Compound  Theory  Remark  Reaction barrier measured from the adsorbed reactant [eV]
the reaction cyclo[C(CH2)CCCCHCH]* → cyclo[C(CH)CCCCHCH]* + H* on Ru(10-15)  r2SCAN+rVV10//rev-vdW-DF2  the same calculation in rev-vdW-DF2 missed its lab check  0.64